Computed values

compound  space group  system  theory  nearest-neighbor distance of Li at the dislocation core, charge state -1 [Å]  Löwdin Q(Li), core site, charge state -1 [e]  distance of the lowest-energy site from the dislocation core centre, charge state -1 [Å]  excess Voronoi volume, in the undecorated dislocation core, of the lowest-energy site for defect charge -1 [%]
GaP  F-43m  interstitial Li at the perfect screw dislocation, Burgers vector 1/2⟨110⟩, line along ⟨110⟩, core structure: glide set, reconstructed with a double period, one defect per 15.4 Å of line  DFT (r2SCAN)  2.43  0.76  1.2  4.7